Computed values

With r2SCAN+rVV10, we obtain for Pbcn CaNb2O6(100) on P63/mmc MgMoN2(10-10), fit 2 a W_sep of 1.30 J/m2, a minimum distance across the interface d_min of 2.14 Å and an interface dipole barrier of -2.94 eV.
Calculations on the InS(010) [Pnnm]/SnS(100) [Pnma] interface, coincidence cell 2 with r2SCAN+rVV10 yield a W_sep of 0.264 J/m2, a minimum distance across the interface d_min of 3.34 Å and an interface dipole barrier of 0.563 eV.
Calculations on F-43m ZnSe(110) on Pm-3m BaSnO3(110) with r2SCAN+rVV10 yield a W_sep of 1.18 J/m2, a minimum distance across the interface d_min of 1.99 Å and an interface dipole barrier of 1.32 eV.
With r2SCAN+rVV10, we obtain for Pm-3m CsPbF3(110) on Pm-3m BaSnO3(110) a W_sep of 1.24 J/m2, a minimum distance across the interface d_min of 2.06 Å and an interface dipole barrier of -0.868 eV.
With r2SCAN+rVV10, we obtain for the Ni3Se2(10-11) [R32]/Ba3In2O6(001) [I4/mmm] interface (remark: this method failed a lab check: work of separation) a W_sep of 0.997 J/m2.
Calculations on the SnSe(010) [Cmcm]/Na3P(0001) [P6_3/mmc] interface with r2SCAN+rVV10 yield a W_sep of 0.561 J/m2, a minimum distance across the interface d_min of 2.63 Å and an interface dipole barrier of 1.67 eV.
Calculations on the WTe2(001) [Pmn2_1]/SrHBr(001) [P4/nmm] interface with r2SCAN+rVV10 (remark: this method failed a lab check: work of separation) yield a W_sep of 0.214 J/m2.
Calculations on the GeSe(001) [Pnma]/CaMg2As2(0001) [P-3m1] interface with r2SCAN+rVV10 yield a W_sep of 0.524 J/m2, a minimum distance across the interface d_min of 2.56 Å and an interface dipole barrier of 0.926 eV.
Calculations on the ZnSiO3(110) [C2/c]/CuGaSe2(101) [I-42d] interface with r2SCAN+rVV10 yield a W_sep of 0.657 J/m2, a minimum distance across the interface d_min of 1.86 Å and an interface dipole barrier of 0.641 eV.
Calculations on the SiSe2(010) [Ibam]/CdS(100) [F-43m] interface with r2SCAN+rVV10 yield a W_sep of 0.366 J/m2, a minimum distance across the interface d_min of 3.11 Å and an interface dipole barrier of -0.740 eV.
With r2SCAN+rVV10, we obtain for the Dy2O3(110) [Ia-3]/Sb2TeSe2(0001) [R3m] interface a W_sep of 0.439 J/m2, a minimum distance across the interface d_min of 2.74 Å and an interface dipole barrier of -0.232 eV.
Calculations on the SnO2(101) [P4_2/mnm]/Ga2O3(100) [C2/m] interface with r2SCAN+rVV10 yield a W_sep of 1.26 J/m2, a minimum distance across the interface d_min of 1.89 Å and an interface dipole barrier of 0.826 eV.